r2SCAN on HSE06 geometries predicts that a B-site vacancy (V_B) in hexagonal boron nitride (at the measured lattice, charge 0, spin 1/2, about C2v symmetry, nucleus: B with 3 N at 1.41 to 1.46 Å, 2.96 Å from the atom with the most spin, mean of 2 alike) (remark: may be spin-contaminated; in a test radical the isotropic part was over 25% off the all-electron value) has a ¹¹B isotropic HFCC of 13.8 MHz and a b(¹¹B) (A∥ = a + 2b) of -5.89 MHz.
PBEsol ΔSCF on HSE06 geometries predicts that an O atom (bonded to 1 Zr at 2.05 Å, 2 Hf at 2.08 to 2.20 Å and 1 La at 2.73 Å; bonded to the added La; 2.8 Å into the orthorhombic Hf0.5Zr0.5O2 from the interface) at an O vacancy with 2 La in place of Zr and Hf beside it (charge 0; 0.8 Å into the orthorhombic Hf0.5Zr0.5O2 from the interface) in a stack of o-Hf0.5Zr0.5O2(100) on a-SiO2 (remark: atoms' shifts narrowly missed their lab check; one small model of the interface; the alloy is an ordered stand-in) has a change in the same atom's O 1s binding energy on introducing the defect of -0.44 eV, an initial-state O 1s binding energy shift relative to the same atom in the defect-free structure of -0.38 eV and a final-state relaxation contribution to the O 1s BE shift vs. the same atom with no defect of -0.06 eV.
r2SCAN+rVV10 gives β-Si3N4(0001) (6.0 OH nm⁻², 6.0 NH nm⁻²) covered with 1.3 nm⁻² of adsorbed HF (periodic surface cell, 1.50 nm² in area) (remark: a rebuilt layer, which a real surface needn't reach; from a provisional projection; the starting surface has a lower form) an arithmetic mean of the F-Si ICOHP over added F atoms bonded to 1 Si of -8.54 eV and a mean ICOBI per F–Si bond, added F with 1 Si neighbors of 0.62.
ωB97X-D3(BJ) gives the transition state of the gas-phase ligand exchange Pt(CH3)3Cp + SiH3N(CH3)2 → Pt(N(CH3)2)(CH3)2Cp + SiH3CH3 (reaction path with spin multiplicity 1) a Si-C distance (forming bond) of 2.11 Å and a Mayer bond order between the bond-forming Si and C atoms of 0.73.
DD-RSH-CAM predicts that Ti incorporated on the Ga sublattice (Ti_Ga) in GaAlSb2 [P-4m2] (ordered alloy) (remark: this method missed its lab check) has a most positive thermodynamically stable charge state of 0.00 e and a lowest thermodynamically stable charge state of -1 e.
PBEsol on r2SCAN geometries predicts that interstitial Ti (Ti_i) in molybdenum monocarbide [P-6m2] (remark: not checked against measurements; it pushes an atom of Mo off its site) has an E_sol(Ti) vs. bulk Ti of 6.93 eV.
r2SCAN-D4/SMD//B3LYP-D4 gives aqueous-phase scission of the germanium–silicon bond in Ge(OH)F2-SiH3 (a molecular model for SiGe) by the HF2⁻ ion (with 3 extra explicit water molecules and 1 M etchant, via an associative route) (remark: this method missed its lab check; no saddle was found, so a constrained structure stands in for it) a Gibbs free energy of the first transition state (Ge-F bond formation) relative to the separated reactants at 25 °C of 19.7 kJ mol⁻¹.
LAK with a full core hole on r2SCAN geometries predicts that an O atom (of a hydroxyl; neighbours Zn at 2.01 Å (which has 4 O), Zn at 2.05 Å (4 O), Zn at 2.16 Å (4 O); H at 1.002 Å; 1.0 Å from the defect) at interstitial H (charge +1; as a hydroxyl; nearest metals Zn at 2.3 Å, Zn at 2.3 Å, Zn at 2.4 Å, Zn at 2.6 Å and Zn at 2.9 Å) in amorphous Ga-Zn oxide (Ga:Zn = 1:5) (1 eV broadening, energy scale calibrated to ZnO's measured peak) (remark: such values missed their lab check; a learned potential made the glass) has a photon energy at which the O K-edge absorption cross section first reaches 0.25 Mb of 533.75 eV, a normalized first moment of the O K-edge XAS spectrum over 528–548 eV of 539.24 eV, a position of the 1st of 3 absorption peaks at the O K edge of 535.7 eV, an O K-edge XAS peak position (peak 2 of 3) of 538.9 eV and a photon energy at the 3rd of 3 O K-edge absorption maxima of 545.5 eV.
DD-PBE0 on HSE06 geometries predicts that the complex formed by Sr incorporated on the Hf sublattice and an O-site vacancy (Sr_Hf–V_O) in HZO [Pc] (polar orthorhombic phase, Hf and Zr in alternate (001) planes, charge +1, spin 1/2, on the O site with 2 Hf and 1 Zr at a mean 2.11 Å, about C1 symmetry, nucleus: O with 1 Hf at 2.11 Å, 2 Zr at 2.17 to 2.18 Å and 1 Sr at 2.72 Å, 2.67 Å from the atom with the most spin) (remark: this charge is never the stable one) has a Fermi contact hyperfine coupling a_iso of ¹⁷O of -5.09 MHz, an A_dip(¹⁷O) (A∥ = A_iso + 2A_dip) of -3.38 MHz and a Voronoi spin population of the atom of 0.018 electrons.
PBEsol gives the band of the bend of OH bonded to Si (mixed with the motion of the slab's own bonds; the 3rd highest in wavenumber of 3 such; one mode per cell) at the reacting site before the step O-H* + SiMe3(NEt2) → O-SiMe2(NEt2)* + CH4 on amorphous SiO2 with 4.1 OH per nm² (1.5 nm² cell) (remark: not checked against measurements; one small patch, and a learned potential made the glass; less sure, as it couples to atoms that were held; rough, from few k-points) a total in-plane IR intensity per cell (both components added) of 360 km/mol.
TASK gives C in place of Si close to the boundary between the SiO2 film and the 4H-SiC(11-20) substrate (d = 0.6 Å from interface 2 into a-SiO2, first shell 1 C / 3 O) (remark: one site in one model; involves a charge that breaks a bond of the interface's own; its depth differs with its charge; the same calculation in HSE06 missed its lab check) a Fermi level above the 4H-SiC VBM at which charge states -1 and -2 have equal formation energy of 2.12 eV.
PBEsol gives polar orthorhombic (Pca21) HfO2 with La on 6.25% of the cation sites and compensating vacancies on 1.56% of the O sites, with the dopants filling adjacent cation planes in turn, normal to the polar phase's b axis (stress-free, Hf30La2O63 cell) (remark: not checked against measurements) an a lattice parameter of 5.259 Å, a b lattice parameter of 5.047 Å and a c of 5.083 Å.
r2SCAN gives the complex formed by P incorporated on the Ge sublattice and Y incorporated on the Ge sublattice (P_Ge–Y_Ge) in hexagonal germanium dioxide (charge 0, C1 symmetry, local vibrational mode: the 2nd highest of 9, mainly a stretch of O-P) (remark: its lab check passed, but had no case like this) a harmonic wavenumber shift Δν for ¹⁸O-for-¹⁶O substitution at one oxygen atom 1.54 Å from the defect's phosphorus of -36.3 cm-1.
r2SCAN+rVV10 gives the band of the Ge-H stretch of GeH bonded to three Si (one mode per cell) at the reacting site before the step Cl* + H* → HCl(g) (at an adatom and the nearest rest atom (Si-Cl and Ge-H)) on otherwise clean Si(111)-2×2 with adatoms (computational cell 1.5 nm² in area) a harmonic vibrational frequency of 2072 cm-1, a 0→1 transition wavenumber (Morse oscillator estimate) of 1994 cm-1 and a ν̃_harm with H replaced by ²H of 1475 cm-1.
PBEsol gives Re/Ag(111) (single adatom) (remark: the same calculation in r2SCAN+rVV10 missed its lab check on barriers) a hopping barrier along the easiest diffusion direction of 0.048 eV.
r2SCAN+rVV10 predicts that a surface O atom (bonded to 2 Hf, and to Al of the adsorbate; level with the adsorbate-free surface's top heavy atom) beside intact adsorbed AlEt3 on clean m-HfO2(001) (adsorbed at a surface density of 0.95 × 10¹⁴ per cm²) (remark: the surface is metastable, as it has a lower form; at best metastable, as a reacted form is lower) has a minimum O–Hf bond length of 2.04 Å, a max. O-Hf bond distance of 2.18 Å and an oxygen–aluminum bond distance to the adsorbate of 1.79 Å.
PBEsol gives the band of the Mo-Cl stretch of Cl bonded to Mo (3 modes per cell) at the reacting site after the step O-H* + MoCl5 → O-MoCl4* + HCl on hydroxyl-terminated α-Al2O3(0001) (15.3 μ-OH/nm²) (computational cell 1.4 nm² in area) (remark: such values missed their lab check in r2SCAN+rVV10; the product may have lower forms; less sure, as it couples to atoms that were held) a mean harmonic wavenumber weighted by IR intensity of 353 cm-1.
r2SCAN gives vacancy-assisted Ta migration in zirconium disilicide [Cmcm] (substitutional on the Zr site, bound to V_Zr, lattice parameters c < a < b, chemical-potential bounds set by elemental phases or spontaneous vacancies, no competing compounds) (remark: this method missed its lab check; diffusion in real samples may be far faster) an activation energy for diffusion including vacancy formation in the zirconium-rich limit of 8.13 eV and an activation energy for diffusion including vacancy formation in the silicon-rich limit of 6.54 eV.
rev-vdW-DF2 predicts that the reaction AlH(N(CH3)3)* → Al(N(CH3)3)* + H* on Al/Cu-terminated θ-CuAl2(101) (remark: this method puts whole depositions too far uphill) has a reaction energy with each species adsorbed separately of -0.18 eV.
optB88-vdW//rev-vdW-DF2 predicts that adsorbed RuO3(OH) on Al/Ru-terminated RuAl(110) (remark: the same calculation in rev-vdW-DF2 missed its lab check) has an E_f [reference phases: Ru(s), H2O(g), H2(g)] of -0.45 eV.
rev-vdW-DF2 predicts that the reaction HI* → H* + I* on Ru(0001) precovered with 0.6 cymene per nm² (1.59 nm² cell, cymene: p-cymene) (remark: this method missed its lab check on clean surfaces' barriers; an adsorbed state may be short-lived; the path may rise further; only an estimate, as no saddle converged) has an activation barrier relative to the adsorbed reactant of 0.25 eV.
PBEsol predicts that the band of the rock of CH3 bonded to three Mo (mixed with the torsion of CH3 bonded to three Mo; the lower in wavenumber of 2 such; one mode per cell) at the reacting site after the step AlMe3 → AlMe2* + Me* on bare (110)-oriented Mo (computational cell 1.1 nm² in area) (remark: such values missed their lab check in r2SCAN+rVV10; the product may have lower forms) has a harmonic vibrational frequency of 469 cm-1.
LAK on r2SCAN geometries gives a Ga atom (bonded to 5 O; to 6 O without the defect; 2.41 Å from the defect) at an O vacancy holding one H (charge -1; as H on metal; the missing O was bonded to 3 Ga; nearest metals Ga at 1.5 Å, Ga at 2.1 Å, Ga at 2.4 Å, Ga at 3.7 Å and Ga at 3.8 Å) in a-InGaZnO (In:Ga:Zn = 1:4:1) (remark: such values missed their lab check; a learned potential made the glass; metals trap two of the electrons, and in HSE06 such forms are almost never as stable as charge +1) a ⁷¹Ga NMR quadrupolar coupling parameter C_Q of 17.7 MHz.
r2SCAN gives an O atom (bonded to 3 Ga; 3.73 Å from the defect) at an O vacancy holding one H (charge -1; as H on metal; the missing O was bonded to 3 Ga; nearest metals Ga at 1.7 Å, Ga at 1.9 Å, Ga at 2.1 Å, Ga at 3.1 Å and Ga at 3.3 Å) in amorphous Ga2O3 (remark: such values missed their lab check; a learned potential made the glass; metals trap two of the electrons; includes a lasting rearrangement of the glass) a C_Q(¹⁷O) of 4.92 MHz and a quadrupolar asymmetry parameter ηQ of 0.47.
r2SCAN on r2SCAN+rVV10 geometries predicts that a surface Y atom (bonded to 5 O and F, and to O of the adsorbate; 1.2 Å below the adsorbate-free surface's top heavy atom) beside reacted MoO2Cl2 (split into ClMoO2 (on O and Y) and Cl (on Y)) on fluorinated bixbyite-type Y2O3(111) with 3.1 F atoms/nm² in bridge sites (adsorbed at a surface density of 0.52 × 10¹⁴ per cm²) (remark: other products may be lower) has an Y Bader charge (ground state) of 2.22 e and an Y Bader charge (core-hole state, incl. hole charge) of 2.54 e.
optB88-vdW on rev-vdW-DF2 geometries predicts that an ordered monolayer of the alkyne C12H5F17 (R-C≡CH → RCC* + ½ H2, R = 1H,1H,2H,2H-perfluorodecyl) on Rh(111) (clean surface) (1-molecule cell, 2.3 molecules/nm²) (remark: not checked against measurements; noisy by about 0.05 eV) has a work function Φ of the uncoated substrate of 5.47 eV.
HSE06 on r2SCAN geometries gives an O atom (bonded to 1 In and 2 Zn; 3.21 Å from the defect) at interstitial H (charge +1; as a hydroxyl; nearest metals Ga at 2.5 Å, Zn at 2.6 Å, Ga at 2.7 Å, In at 2.7 Å and In at 2.8 Å) in amorphous In-Ga-Zn oxide (In:Ga:Zn = 1:1:2) (remark: such values missed their lab check; a learned potential made the glass; includes a lasting rearrangement of the glass) a C_Q(¹⁷O) of 1.16 MHz.
r2SCAN+rVV10//rev-vdW-DF2 predicts that the reaction HCHO* → CH2* + O* on Ir(111) precovered with 1.9 (Cp) per nm² (1.61 nm² cell) (remark: the same calculation in rev-vdW-DF2 missed its lab check on clean surfaces' barriers; the layer has a lower arrangement that the search missed) has an activation barrier relative to the adsorbed reactant of 1.09 eV.
RPBE on r2SCAN geometries predicts that solute Pd atoms in ruthenium monosilicide [Pm-3m] (chemical potentials bounded by the elemental phases or spontaneous vacancy formation, competing compounds not considered) (remark: not checked against measurements) has an equilibrium activation energy for diffusion by the interstitial mechanism, relative to its most stable site (Ru-rich limit) of 6.63 eV and an equilibrium activation energy for diffusion by the interstitial mechanism, relative to its most stable site (Si-rich limit) of 7.10 eV.
LC-ωPBE-D3(BJ)/SMD//B3LYP-D4 gives Si-N bond breaking by 2 HF (aqueous, Si3N4 cluster model Si(NHSiH3)(NH2)2-NHSiH3) (explicit solvation by 3 extra waters, 1 molar etchant in preassociated form, associative channel) (remark: this method missed its lab check) a Gibbs energy change ΔG for forming the prereaction complex from the separated reactants at 25 °C of -15.4 kJ mol⁻¹, a first transition-state free energy with respect to infinitely separated reactants (silicon–fluorine bond formation and hydrogen transfer, 25 °C) of 5.3 kJ mol⁻¹, a Gibbs free energy of the first intermediate (adduct) relative to the separated reactants at 25 °C of -53.4 kJ mol⁻¹, a Gibbs free energy of TS2 (2 H transfers) relative to the separated reactants at 25 °C of -46.2 kJ mol⁻¹, a Gibbs free energy of the second intermediate (adduct) relative to the separated reactants at 25 °C of -76.1 kJ mol⁻¹ and a relative Gibbs energy of the third transition state (Si-F bond formation, 25 °C, separated reactants = 0) of -44.4 kJ mol⁻¹.
r2SCAN predicts that an In atom (bonded to 6 O; 3.70 Å from the defect) at an O vacancy holding two H (charge +2; as one H on metal and a hydroxyl; the missing O was bonded to 3 In; nearest metals In at 2.2 Å, In at 2.3 Å, In at 2.4 Å, In at 3.2 Å and In at 3.2 Å) in amorphous form of In2O3 (remark: not checked against measurements; a learned potential made the glass; without the cell's charged background, about 0.2 eV higher per unit of positive charge; with the core hole its sign may differ) has an initial-state contribution to the In 1s binding energy shift from the average over In atoms in the defect-free film of -0.36 eV and an initial-state In 1s core-level binding energy shift relative to the same atom in the defect-free structure of 0.13 eV.
PBEsol gives Os/Ti(0001) (single adatom) (remark: the same calculation in r2SCAN+rVV10 missed its lab check on barriers; the program warned about an electronic state) a hopping barrier along the easiest diffusion direction of 0.326 eV.